Formula; Symmetry; System; Method; Result
Ta; Im-3m; -; PBEsol; electronic DOS in a window of about ±0.4 eV centered on the Fermi energy 1.273 states/eV per atom
Al₂Ni; P2₁/m; (010) slab, 4.2 Å film; PBE; "mean distance to the closest neighbouring atom 2.501 Å; slab thickness between the outermost nuclei 3.054 Å; minimum nearest-neighbour distance 2.401 Å"